{"formula": "Co3PtSc2", "sg": "P6_3/mmc, hexagonal", "case": "neutral scandium on the cobalt site, 36-atom simulation cell", "xc": "GGA-PBEsol", "density of states within about 0.4 eV of the Fermi energy [states/eV per atom]": 0.995, "spin polarization near the Fermi level [%]": -23.96, "net spin magnetic moment per cell [Bohr magnetons]": 12.89, "maximum spin magnetic moment on a single atom [Bohr magnetons]": 1.078}
{"formula": "GaMgNiRu", "sg": "Pmmm, orthorhombic", "case": "neutral ruthenium on the magnesium site, 32-atom simulation cell", "xc": "r²SCAN", "density of states within about 0.4 eV of the Fermi energy [states/eV per atom]": 0.424, "spin polarization near the Fermi level [%]": -2.95, "net spin magnetic moment per cell [Bohr magnetons]": 2.539, "maximum spin magnetic moment on a single atom [Bohr magnetons]": 1.506}
{"formula": "InLi2Ni", "sg": "F-43m, cubic", "xc": "TPSS", "density of states within about 0.4 eV of the Fermi energy [states/eV per atom]": 0.457}
{"formula": "Mg4NiRh3", "sg": "R-3m, rhombohedral", "case": "neutral rhodium on the nickel site, 32-atom simulation cell", "xc": "HSE06", "density of states within about 0.4 eV of the Fermi energy [states/eV per atom]": 0.365}
{"formula": "Pt2Si3", "sg": "P63/mmc", "case": "Re substituting for Pt, 25% Re", "xc": "GGA-PBEsol", "density of states within about 0.4 eV of the Fermi energy [states/eV per atom]": 0.381}
{"formula": "PbNbO3", "sg": "Pm-3m", "case": "In substituting for Pb, 25% In", "xc": "r²SCAN", "density of states within about 0.4 eV of the Fermi energy [states/eV per atom]": 0.280}
{"formula": "Te2VZr6", "sg": "P-62m, hexagonal", "case": "bromine on the tellurium site, 16.7% Br doping", "xc": "HSE12", "density of states within about 0.4 eV of the Fermi energy [states/eV per atom]": 0.521}
{"formula": "Ca3Pt2Ni7", "sg": "R-3m", "case": "neutral Ni vacancy (7-fold site), 36-atom cell", "xc": "HSE06", "density of states within about 0.4 eV of the Fermi energy [states/eV per atom]": 0.287, "spin polarization near the Fermi level [%]": -17.42, "net spin magnetic moment per cell [Bohr magnetons]": 9.998, "maximum spin magnetic moment on a single atom [Bohr magnetons]": 0.840}
{"formula": "As3PS3Y8", "sg": "R-3m, rhombohedral", "case": "neutral hydrogen at an interstitial site, 30-atom simulation cell", "xc": "BLYP", "density of states within about 0.4 eV of the Fermi energy [states/eV per atom]": 0.381}
{"formula": "Co3GeTi2", "sg": "P6_3/mmc, hexagonal", "xc": "HISS", "density of states within about 0.4 eV of the Fermi energy [states/eV per atom]": 0.538}
{"formula": "Fe2GaNi", "sg": "P4/mmm, tetragonal", "case": "neutral iron on the gallium site, 32-atom simulation cell", "xc": "GAM", "density of states within about 0.4 eV of the Fermi energy [states/eV per atom]": 0.758, "spin polarization near the Fermi level [%]": -60.84, "net spin magnetic moment per cell [Bohr magnetons]": 46.67, "maximum spin magnetic moment on a single atom [Bohr magnetons]": 2.857}
{"formula": "SeTeZr", "sg": "Cm, monoclinic", "xc": "r²SCAN+D3(BJ)-ATM", "density of states within about 0.4 eV of the Fermi energy [states/eV per atom]": 0.175}